Calculated properties

ZnNi5 (Cmmm, #65)
functional: DFT (r2SCAN)
modulus of rigidity (G): 88 GPa
E-modulus: 230 GPa

Cs2Cd3Te4 (Ibam)
functional: r²SCAN+rVV10
modulus of rigidity (G): 10 GPa
E-modulus: 26 GPa

Ta2GeB (P6_3/mmc, #194)
functional: DFT (r2SCAN)
modulus of rigidity (G): 84 GPa
E-modulus: 221 GPa

NiDySi (Pnma, #62)
functional: DFT (r2SCAN)
modulus of rigidity (G): 66 GPa
E-modulus: 167 GPa

Bi3Sc4Te (Cmmm, #65)
functional: r²SCAN+rVV10
modulus of rigidity (G): 40 GPa
E-modulus: 99 GPa

HfPd9Sn2 (P4/mmm)
functional: DFT (r2SCAN)
modulus of rigidity (G): 72 GPa
E-modulus: 189 GPa

NbMnSr2O6 (I4/m, #87)
functional: r²SCAN+U
modulus of rigidity (G): 79 GPa
E-modulus: 204 GPa

Ti8CN3 (Cmmm, #65)
functional: DFT (r2SCAN)
modulus of rigidity (G): 131 GPa
E-modulus: 325 GPa